{"compound": "cubic In4CdZnO8", "space_group": "No. 216", "method": "PBE", "energy of mixing from CdIn2O4 and ZnIn2O4 in the Fd-3m structure [meV/atom]": 9.733}